DFT results

- β-Si<sub>3</sub>N<sub>4</sub> (space group P6<sub>3</sub>/m), Si<sub>N</sub>–C<sub>N</sub> complex, charge +1, spin 1/2, on the N site with 3 Si at a mean 1.73 Å and the N site with 3 Si at a mean 1.73 Å, about C1 symmetry, nucleus: Si with 3 N at 1.73 to 1.76 Å and 1 C at 1.86 Å, 2.88 Å from the atom with the most spin: HSE06 hybrid DFT (remark: this charge is never the stable one) net spin on the atom (in its Voronoi cell) 0.009 electrons, net s spin on the atom (in its PAW sphere) 0.003 electrons, net p spin on the atom (in its PAW sphere) 0.003 electrons